Formula, Space group, Case, Method, Remark, Result
O vacancy near the interface of Hf0.5Zr0.5O2/SiO2 on Si(001), -, "0.1 Å into amorphous Hf0.5Zr0.5O2 from interface 2, the first SiO2/Hf0.5Zr0.5O2 interface", TASK, one site in one model; the defect moves or rebonds away from this site; includes a wider rearrangement of the stack; a lower state of another sort isn't counted; a lower structure may be missing; the same calculation in HSE06 missed its lab check, thermodynamic charge-state transition energy (+2/0) from the top of the silicon valence band 0.62 eV
a-InGaZnO (In:Ga:Zn = 1:4:1), -, "O atom (bonded to 2 In and 1 Ga; 3.44 Å from the defect) at interstitial H (charge +1; as a hydroxyl; nearest metals Ga at 2.3 Å, In at 2.5 Å, In at 2.5 Å, Ga at 2.6 Å and Ga at 2.8 Å)", HSE06 on r²SCAN geometries, such values missed their lab check; a learned potential made the glass, ¹⁷O quadrupole coupling C_Q (eQV_zz/h) 5.72 MHz
reaction Ru(chd)(CO)3* → Ru(chd)(CO)2* + CO* on Al-terminated RuAl(100) precovered with 6.2 CH3 per nm², -, "1.61 nm² cell, chd: 1,3-cyclohexadiene", r²SCAN+rVV10//rev-vdW-DF2, the same calculation in rev-vdW-DF2 missed its lab check on clean surfaces' barriers, "intrinsic activation energy of the surface step, from the adsorbed reactant 1.63 eV; E_TS − E(gas-phase reactant) 0.73 eV; E_TS(covered) − E_TS(clean), both relative to the gas phase 1.63 eV"
adsorbate-free Al (111) facet, -, "Cl atom (in Cl4Ta; bonded to Ta, and to Al of the surface; one of 2 alike) of the adsorbed product of the step TaCl5 → TaCl4* + Cl*, surface coverage 0.91 nm⁻²", r²SCAN ΔSCF on r²SCAN+rVV10 geometries, not checked against measurements; the product may have lower forms, "ΔE_B(Cl 2p3/2) + Φ(adsorbate-free surface), relative to the average over 5 Cl bonded to Ta in gaseous TaCl5 -2.80 eV; initial-state part of the Cl 2p3/2 shift (relative to Cl bonded to Ta in gaseous TaCl5, a mean over 5 such atoms, after adding the adsorbate-free surface's work function) -0.58 eV; final-state (screening) part of the Cl 2p3/2 shift (relative to Cl bonded to Ta in gaseous TaCl5, a mean over 5 such atoms, after adding the adsorbate-free surface's work function) -2.22 eV"
Ru2Al3, I4/mmm, "Ir on Al's site, the lowest of the inequivalent sites", optB86b-vdW on r²SCAN geometries, not checked against measurements, heat of solution of iridium (references: bulk Ir and bulk Al) 1.92 eV
"aqueous conversion of [TeF3(OH)2]⁻ (distorted square pyramidal, singlet) to [TeOF3]⁻ (seesaw, singlet)", -, equation balanced using liquid H2O, ωB97M-V/SMD//B3LYP-D4 with no outer waters, not checked against measurements, ΔG°(25 °C) 2.2 kJ/mol
wurtzite GaN, P63mc, "Cd on Ga's site next to interstitial F, charge -1, C1 but nearly Cs symmetry, local vibrational mode: the 4th highest of 8, mostly of atoms other than the defect's F, in a phonon gap", r2SCAN, "its lab check passed, but had no case like this", isotopic shift in harmonic frequency on replacing ¹⁴N with ¹⁵N at a site 2.42 Å from the defect's F -12.2 cm^-1
amorphous In-Zn mixed oxide with a molar In-to-Zn ratio of 2:1, -, "O atom (bonded to 2 In and 2 Zn; 3.63 Å from the defect) at interstitial H (charge +1; as a hydroxyl; nearest metals Zn at 2.5 Å, In at 2.6 Å, In at 2.7 Å, In at 3.1 Å and Zn at 3.1 Å)", LAK on r²SCAN geometries, "such values missed their lab check; a learned potential made the glass; includes a lasting rearrangement of the glass; the sign means little, as η is near 1", ¹⁷O quadrupole coupling C_Q (eQV_zz/h) 2.12 MHz
hydroxylated m-HfO2(001) slab carrying 7.6 bridging OH groups per square nanometre, -, "reaction O-AlMeCl* + H2O → O-AlCl(OH)* + CH4 (co-reactant's ligand exchange; following O-H* + AlMe2Cl → O-AlMeCl* + CH4; the grafted Al is bonded to two O and one OH of the surface), slab area 1.06 nm² per cell", transition-state theory on rev-vdW-DF2//r²SCAN+rVV10, r2SCAN+rVV10 missed its lab check on barriers; the barrier may be largely the molecule's release from another site, log10 of the barrier-crossing rate in s⁻¹ per vacant site from the gas phase at 200 °C and 1 Torr 1.2; log10 of the barrier-crossing rate in s⁻¹ per vacant site from the gas phase at 300 °C and 1 Torr 1.3; log10 of the barrier-crossing rate in s⁻¹ per vacant site from the gas phase at 400 °C and 1 Torr 1.4; log10(k_f/s⁻¹) at 100 °C starting from the adsorbed pre-reaction complex 0.2; log10(k_f/s⁻¹) at 200 °C starting from the adsorbed pre-reaction complex 2.8; log10(k_f/s⁻¹) at 300 °C starting from the adsorbed pre-reaction complex 4.6
a-InGaZnO (In:Ga:Zn = 4:1:1), -, "In atom (bonded to 5 O; 2.60 Å from the defect) at two interstitial H from a split H2 (charge 0; as one H on metal and a hydroxyl; the metals nearest to either H are In at 1.8 Å, In at 2.6 Å, In at 2.6 Å, In at 2.6 Å and In at 2.7 Å)", r2SCAN, "such values missed their lab check, which had only other elements; a learned potential made the glass", ¹¹⁵In NQCC (C_Q) 238 MHz; η_Q 0.43
gaseous MnCp(CO)(PF3), -, name: carbonyl(cyclopentadienyl)(trifluorophosphine)manganese, r²SCAN-D4//ωB97X-D3(BJ), not checked against measurements, first VDE of the corresponding monoanion 2.16 eV
AlH2I adsorbed on θ-CuAl2(101) (Al/Cu-terminated), -, -, detailed balance with unit sticking on r²SCAN+rVV10//rev-vdW-DF2, the same calculation in rev-vdW-DF2 missed its lab check on binding energies, log₁₀ of the desorption rate coefficient in s⁻¹ at 200 °C -1.4; log₁₀ of the desorption rate coefficient in s⁻¹ at 300 °C 1.8; log₁₀ of the desorption rate coefficient in s⁻¹ at 400 °C 4.1
gas-phase conversion of Rh(CH2CHCH2)3 to Rh(CH2CHCH2)2(PH2) via protonolysis by PH3 with release of CH3CHCH2, -, -, ωB97M-V//ωB97X-D3(BJ), -, ratio of the Eckart tunneling-corrected to the uncorrected rate constant for the highest TS at 100 °C 4.3; ratio of the Eckart tunneling-corrected to the uncorrected rate constant for the highest TS at 200 °C 2.4; ratio of the Eckart tunneling-corrected to the uncorrected rate constant for the highest TS at 300 °C 1.8; ratio of the Eckart tunneling-corrected to the uncorrected rate constant for the highest TS at 400 °C 1.5
Sn(NMe2)4 adsorbed on bare hexagonal La2O3(0001), -, molecularly adsorbed at 0.83 per nm², r²SCAN+rVV10, -, energy cost of deforming the surface to its adsorbed geometry 0.41 eV; ΔE_def of the adsorbate 1.24 eV; interaction energy of the deformed adsorbate and surface -4.03 eV; nonlocal dispersion contribution to the adsorption energy -0.98 eV
C, Fd-3m, "Fe on C's site, in its lowest form at each charge", DD-r²SCAN, -, "V_rel (q = -1, E_F = VBM) 8.7 Å3; relaxation volume for q = -1, E_F at the CBM 7.8 Å3; formation energy shift per percent of tensile biaxial (001) strain, q = -1, at E_F = E_V -453 meV/%; rate of change of the formation energy with uniaxial-stress tensile strain along [110], q = -1, Fermi energy at the valence band edge, lowest value over orientations -263 meV/%; strain coefficient of the formation energy (tension positive) for uniaxial loading along [110] with free lateral relaxation, most positive over orientations, charge -1, Fermi level at E_V -185 meV/%"
ordered Mg0.25Zn0.75Se, No. 215, "point defect Mo_{i}, ordered alloy", r2SCAN, this charge state isn't settled, "net atomic charge of Mo from Bader analysis, defect charge state 0 0.37 e"
diamond cubic Si, Fd-3m, "W on Si's site, charge -1, 1 unpaired electron, no free-carrier scattering, 1e20 defects/cm³", r²SCAN + T-matrix and Boltzmann transport, this method missed its lab check on dopants that give free carriers; leaves out scattering by the defect's spin or reorientation; sensitive to a small gap between the defect's levels, mean inverse phonon lifetime at 1 THz from defect-induced force-constant changes alone 0.16 ns⁻¹; mean inverse phonon lifetime at 1.5 THz from defect-induced force-constant changes alone 0.76 ns⁻¹; mean inverse phonon lifetime at 2 THz from defect-induced force-constant changes alone 2.3 ns⁻¹; mean inverse phonon lifetime at 3 THz from defect-induced force-constant changes alone 19 ns⁻¹; mean inverse phonon lifetime at 4 THz from defect-induced force-constant changes alone 130 ns⁻¹; mean inverse phonon lifetime at 6 THz from defect-induced force-constant changes alone 87 ns⁻¹
shorted metal-ferroelectric-metal structure of Pca2_1 Hf0.5Zr0.5O2(001) with Ti-terminated TiN(111) as top and bottom electrodes, -, "8-cation-plane film, ordered alloy, TiN (rock salt) strained in-plane to the film, abrupt interfaces, single domain, P referenced to cubic fluorite, Al replacing the metal in the electrode's interfacial plane at the top interface, P pointing toward the top interface", PBEsol on r²SCAN+rVV10 geometries, not checked against measurements; the film became distorted at an interface, normal component of the electric field within the film (negative if directed against the polarisation) -3.4 MV/cm
diffusion of the pair of substitutional W and a vacancy on Ti sites along the (011) twin boundary in C54 TiSi2, -, taking a as the shortest and c as the longest cell axis, RPBE, not checked against measurements, "migration barrier along [100] 4.36 eV; migration barrier along [01-1] 4.18 eV; minimum migration barrier over directions, relative to the bulk value -1.00 eV; migration barrier in the easiest direction minus the bulk's, plus the segregation energy -1.31 eV"
amorphous In-Ga-Zn oxide (In:Ga:Zn = 3:2:1), -, "O atom (bonded to 3 In and 1 Ga at 1.88 to 2.53 Å), defect-free, quenched sample 4", LAK on r²SCAN geometries, such values missed their lab check; a learned potential made the glass, ¹⁷O quadrupole coupling C_Q (eQV_zz/h) 2.00 MHz
the aqueous cleavage of the Si-Si bond of Si(SiH3)3-SiH3 (a cluster model of silicon) by water (helped by NH3), -, "3 further explicit waters, etchant at 1 mol/L, associative path", r²SCAN-D4/SMD//B3LYP-D4, this method missed its lab check; the change with temperature is unreliable, log10 of the Eyring rate constant per bond (s⁻¹) at 80 °C and 1 M etchant -4.5
Ta–N hydrolysis step in wet etching of surface-oxidized tantalum nitride by aqueous acid (H3O⁺ on the TaO(OH)2-NHTaO(OH)2 cluster), -, "hydrolytic pathway, 1 M etchant, 3 added explicit waters", r²SCAN-D4/SMD//B3LYP-D4, "this method missed its lab check; includes the metal's uptake of water; the metal may hold too few waters; forms with a further bridge, which can be much lower, were left out", Gibbs free energy of the reactant complex relative to the separated reactants at 25 °C -123.7 kJ/mol; ΔG(separated reactants → TS) at 25 °C for Ta–N rupture -81.3 kJ/mol; Gibbs free energy of the product complex relative to the separated reactants at 25 °C -175.2 kJ/mol
"GaAs(110) fully covered with Ga-OH and As-H groups (one OH per top Ga, one H per top As)", -, "surface O atom (bonded to H and Ga, and to Zn of the adsorbate; level with the adsorbate-free surface's top heavy atom) beside the adsorbed product of the step O-H* + ZnEt2 → O-ZnEt* + C2H6, surface coverage 0.74 nm⁻²", r²SCAN+rVV10, "the surface is metastable, as it has a lower form; the product may have lower forms", bond distance R(O–H) 0.96 angstrom; bond distance R(O–Ga) 1.85 angstrom; surface–adsorbate O–Zn bond length 2.21 angstrom
bond scission in SiH3Cl* giving SiH3* + Cl* on Si-terminated tetragonal WSi2(112) after adsorption of an additional 14.5 Si atoms nm⁻², -, cell cross-section 1.24 nm^2, RPBE//rev-vdW-DF2, not checked against measurements; the surface itself rearranges; the layer rearranges into a lower form than its reference; an adsorbed state may be short-lived; the search may have missed a lower arrangement of the layer, reaction energy with each species adsorbed separately -1.30 eV